DFT results

We ran r²SCAN on r²SCAN+rVV10 geometries on an O atom (in C2H7O3Si; bonded to C and Si; one of 2 alike) of the adsorbed product of the step O-Si(nPr)(OMe)2* + H2O → O-Si(OH)(OMe)2* + C3H8 (earlier: Si(nPr)(OMe)3 binds at O-H and loses OMe as MeOH) on α-cristobalite SiO2(101) with 4.9 single silanols per nm² (coverage 0.61 per nm²) (remark: the product may have lower forms) and found that its net Bader charge of the oxygen atom in the ground state is -1.39 e, its final-state partial charge on O from Bader analysis, including the charge of the core hole is -0.76 e, its change in adsorbate Bader electron population from the ground state to the core-hole state (overestimates electron transfer) is 0.09 and its highest minus lowest initial-state O 1s core-level shift (CLS) among like atoms is 0.27 eV.
When a surface O atom (bonded to Hf, and to Hf of the adsorbate; level with the adsorbate-free surface's top heavy atom) beside the adsorbed product of the step O-H* + O-Hf(NEtMe)3* → (O)2Hf(NEtMe)2* + HNEtMe (earlier: Hf(NEtMe)4 binds at O-H and loses NEtMe as HNEtMe) on hydroxylated monoclinic HfO2(-111), with 2.3 terminal OH and 2.3 bridging OH per nm² (coverage 0.76 per nm²) is calculated with r²SCAN on r²SCAN+rVV10 geometries (remark: the product may have lower forms), the net Bader charge of the oxygen atom in the ground state is -1.21 e and the final-state partial charge on O from Bader analysis, including the charge of the core hole is -0.73 e.
When a surface O atom (bonded to H, Ga and In; level with the adsorbate-free surface's top heavy atom) beside reacted acetic acid (split into C2H3O2 (on In and Zn) and H (on O)) on bare amorphous InGaZnO4 (coverage 0.86 per nm²) is calculated with r²SCAN on r²SCAN+rVV10 geometries (remark: one small patch, and a learned potential made the glass; other products may be lower), the net Bader charge of the oxygen atom in the ground state is -1.24 e and the final-state partial charge on O from Bader analysis, including the charge of the core hole is -0.80 e.
We ran r²SCAN on r²SCAN+rVV10 geometries on an O atom (in CH3O; bonded to C, and to 3 Mo of the surface) of reacted Si(nPr)(OMe)3 (split into C5H13O2Si (on Mo) and CH3O (on Mo)) on Mo(110) (clean surface) (at a coverage of 0.65/nm²) (remark: other products may be lower) and found that its net Bader charge of the oxygen atom in the ground state is -1.20 e, its final-state partial charge on O from Bader analysis, including the charge of the core hole is -0.77 e and its change in adsorbate Bader electron population from the ground state to the core-hole state (overestimates electron transfer) is 0.52.
We ran r²SCAN on vanadium at the Zn position in ZnO (zinc(II) oxide) (defect charge of +3) and found that its O Bader charge (mean of 4 atoms, 1.7 Å from defect centre) is -1.11 e, its QTAIM charge of a single O atom 3.2 Å away from the defect centre is -1.27 e and its Zn Bader charge (mean of 11 atoms, 3.3 Å from defect centre) is 1.28 e.
We ran r²SCAN on r²SCAN+rVV10 geometries on a surface O atom (bonded to Si, and to Al of the adsorbate; level with the adsorbate-free surface's top heavy atom; one of 2 alike) beside the adsorbed product of the step O-H* + O-AlCl2* → (O)2AlCl* + HCl (earlier: AlCl3 monomer binds at O-H and loses Cl as HCl) on Si(100)(2×1) with 0.5 ML OH and 0.5 ML H paired on each dimer, with OH confined to one side of the row (at a coverage of 0.85/nm²) (remark: the product may have lower forms) and found that its net Bader charge of the oxygen atom in the ground state is -1.63 e, its final-state partial charge on O from Bader analysis, including the charge of the core hole is -0.93 e and its highest minus lowest initial-state O 1s core-level shift (CLS) among like atoms is 0.05 eV.
When an O atom (bonded to C, and to Al and Ru of the surface) of intact adsorbed HCHO on bare RuAl(110) (coverage 1.00 per nm²) is calculated with r²SCAN on r²SCAN+rVV10 geometries, the net Bader charge of the oxygen atom in the ground state is -1.26 e, the final-state partial charge on O from Bader analysis, including the charge of the core hole is -0.81 e and the change in adsorbate Bader electron population from the ground state to the core-hole state (overestimates electron transfer) is 0.63.
When Sb at the Sn position next to In at the Sn position in rutile stannic oxide (P42/mnm, no. 136) (defect charge of 0) is calculated with r²SCAN, the O Bader charge (mean of 2 atoms, 1.3 Å from defect centre) is -1.28 e, the O Bader charge (mean of 4 atoms, 2.6 Å from defect centre) is -1.28 e, the O Bader charge (mean of 2 atoms, 3.4 Å from defect centre) is -1.28 e, the O Bader charge (mean of 2 atoms, 3.5 Å from defect centre) is -1.28 e, the O Bader charge (mean of 2 atoms, 3.9 Å from defect centre) is -1.29 e and the Sn Bader charge (mean of 2 atoms, 4.8 Å from defect centre) is 2.58 e.
When Si on Ge's site in α-quartz GeO2 (P3121) (charge 0) is calculated with r²SCAN, the O Bader charge (mean of 4 atoms, 1.6 Å from defect centre) is -1.45 e, the Ge Bader charge (mean of 4 atoms, 3.1 Å from defect centre) is 2.54 e, the O Bader charge (mean of 4 atoms, 3.4 Å from defect centre) is -1.26 e, the O Bader charge (mean of 2 atoms, 3.6 Å from defect centre) is -1.26 e and the QTAIM charge of a single O atom 4.0 Å away from the defect centre is -1.26 e.
When an O atom (bonded to C) of intact adsorbed CO on a-Al2O3 (7.2 F/nm²) (at a coverage of 0.90/nm²) is calculated with r²SCAN on r²SCAN+rVV10 geometries (remark: one small patch, and a learned potential made the glass; the surface is metastable, as it has a lower form; less sure, as electrons probably drifted into a level that the hole pulls down), the final-state partial charge on O from Bader analysis, including the charge of the core hole is -0.57 e and the change in adsorbate Bader electron population from the ground state to the core-hole state (overestimates electron transfer) is 0.46.
When Si at the Hf position in ordered Hf0.5Zr0.5O2 (Pc, no. 7) (polar orthorhombic phase, Hf and Zr in alternate (001) planes, charge 0, atom: O with 1 Si at 1.62 Å, 1 Hf at 2.28 Å and 1 Zr at 2.30 Å, 1.6 Å from the defect) is calculated with r²SCAN, the net Bader charge on O in the ground state is -1.51 e and the Bader charge difference Δq of O (defective minus pristine crystal) is -0.19 e.
We ran r²SCAN on r²SCAN+rVV10 geometries on an O atom (bonded to C, and to Ti of the surface) of intact adsorbed CoCp(CO)2 on TiSi2(001) (Strukturbericht C54, clean surface) (at a coverage of 0.64/nm²) (remark: the thin slab distorts; the surface is metastable, as it has a lower form; at best metastable, as a reacted form is lower; a bond of the surface opens) and found that its net Bader charge of the oxygen atom in the ground state is -1.19 e, its final-state partial charge on O from Bader analysis, including the charge of the core hole is -0.78 e and its change in adsorbate Bader electron population from the ground state to the core-hole state (overestimates electron transfer) is 0.88.
We ran r²SCAN on r²SCAN+rVV10 geometries on an O atom (bonded to O, and to Co of the surface) of intact adsorbed O2 on Co(0001) (clean surface) (at a coverage of 1.19/nm²) (remark: at best metastable, as a reacted form is lower) and found that its net Bader charge of the oxygen atom in the ground state is -0.46 e, its final-state partial charge on O from Bader analysis, including the charge of the core hole is -0.38 e, its site-resolved O spin moment in the electronic ground state is 0.21 μ_B, its O local spin moment in the core-ionized state is -0.02 μ_B and its change in adsorbate Bader electron population from the ground state to the core-hole state (overestimates electron transfer) is 0.84.
We ran r²SCAN on r²SCAN+rVV10 geometries on an O atom (bonded to H and C) of intact adsorbed acetic acid on clean InP(110) surface (at a coverage of 0.68/nm²) (remark: less sure, as electrons probably drifted into a level that the hole pulls down) and found that its final-state partial charge on O from Bader analysis, including the charge of the core hole is -0.76 e and its change in adsorbate Bader electron population from the ground state to the core-hole state (overestimates electron transfer) is 0.29.
We ran r²SCAN on Li at the Zr position in m-zirconium dioxide (defect charge of -3) and found that its O Bader charge (mean of 2 atoms, 2.0 Å from defect centre) is -1.27 e, its QTAIM charge of a single O atom 2.1 Å away from the defect centre is -1.27 e, its QTAIM charge of a single O atom 2.4 Å away from the defect centre is -1.32 e, its O Bader charge (mean of 2 atoms, 2.5 Å from defect centre) is -1.33 e, its QTAIM charge of a single O atom 2.6 Å away from the defect centre is -1.33 e and its QTAIM charge of a single Zr atom 3.0 Å away from the defect centre is 2.64 e.
When Sb at the Ga position in monoclinic gallium(III) oxide (charge +2, on the Ga site with 6 O at 1.94 to 2.07 Å, atom: O with 2 Ga at 1.89 to 2.03 Å and 1 Sb at 1.97 Å, 2.0 Å from the defect) is calculated with r²SCAN, the net Bader charge on O in the ground state is -1.28 e and the Bader charge difference Δq of O (defective minus pristine crystal) is 0.02 e.
We ran r²SCAN on r²SCAN+rVV10 geometries on an O atom (in MoO2; bonded to Mo, and to Ir of the surface) of the adsorbed product of the step MoO2Cl* → MoO2* + Cl* (earlier: MoO2Cl2 dissociates at its bond to Cl) on bare Ir(111) (coverage 0.98 per nm²) (remark: the product may have lower forms) and found that its net Bader charge of the oxygen atom in the ground state is -0.89 e, its final-state partial charge on O from Bader analysis, including the charge of the core hole is -0.65 e and its change in adsorbate Bader electron population from the ground state to the core-hole state (overestimates electron transfer) is 0.88.
When an O atom (bonded to C, and to Si of the surface; O-C 1.30 Å, O-surface Si 1.81 Å) of intact adsorbed W(CO)6 on bare NiSi(010), in the setting Pnma, whose b is the shortest axis (coverage 0.89 per nm²) is calculated with r²SCAN on r²SCAN+rVV10 geometries (remark: the thin slab distorts; the surface is metastable, as it has a lower form; a bond of the surface opens), the net Bader charge of the oxygen atom in the ground state is -1.34 e, the final-state partial charge on O from Bader analysis, including the charge of the core hole is -0.85 e and the change in adsorbate Bader electron population from the ground state to the core-hole state (overestimates electron transfer) is 0.75.
When an O atom (bonded to 2 C) of gaseous dimethyl ether (Me2O) (isolated molecule) is calculated with r²SCAN on r²SCAN+rVV10 geometries, the net Bader charge of the oxygen atom in the ground state is -1.14 e and the final-state partial charge on O from Bader analysis, including the charge of the core hole is -0.63 e.
When an O atom (bonded to C, and to Rh of the surface) of intact adsorbed CF3COOH on Rh(111) (clean surface) (at a coverage of 1.01/nm²) is calculated with r²SCAN on r²SCAN+rVV10 geometries, the net Bader charge of the oxygen atom in the ground state is -1.07 e, the final-state partial charge on O from Bader analysis, including the charge of the core hole is -0.71 e and the change in adsorbate Bader electron population from the ground state to the core-hole state (overestimates electron transfer) is 0.70.
When Be at the In position in bixbyite indium(III) oxide (Ia-3, no. 206) (q = -1, 6-fold coordinated In site, host In–O bond lengths 2.13–2.23 Å) is calculated with r²SCAN, the QTAIM charge of a single O atom 4.7 Å away from the defect centre is -1.29 e.
We ran r²SCAN on Sn at the Hf position in hafnon (hafnium orthosilicate) (charge -2, atom: O with 1 Si at 1.60 Å, 1 Hf at 2.10 Å and 1 Sn at 2.31 Å, 2.3 Å from the defect) and found that its net Bader charge on O in the ground state is -1.49 e and its Bader charge difference Δq of O (defective minus pristine crystal) is -0.01 e.
We ran r²SCAN on an O atom (bonded to 1 Ti at 1.73 Å and 1 Hf at 2.22 Å with an angle of 134°; 2.1 Å into the amorphous HfO2 from the electrode's outer plane) in a stack of amorphous HfO2 film with TiN(001) top and bottom electrodes and 5.2 × 10¹⁴ cm⁻² of extra oxygen (remark: one small model of the interface; the stack has a lower, rebuilt form) and found that its ground-state net Bader charge on the oxygen atom is -1.10 e and its on-site electron population difference, core-hole state minus ground state, in bands within ~1 eV of EF is 0.00.
We ran r²SCAN on Si on Y's site in cubic Y2O3 (Ia-3) (charge -1, on the Y site with 6 O at 2.25 to 2.33 Å) and found that its QTAIM charge of a single O atom 1.6 Å away from the defect centre is -1.59 e, its O Bader charge (mean of 2 atoms, 1.7 Å from defect centre) is -1.59 e, its O Bader charge (mean of 2 atoms, 3.1 Å from defect centre) is -1.42 e, its QTAIM charge of a single O atom 3.3 Å away from the defect centre is -1.42 e, its Y Bader charge (mean of 3 atoms, 3.4 Å from defect centre) is 2.15 e and its QTAIM charge of a single Y atom 3.5 Å away from the defect centre is 2.19 e.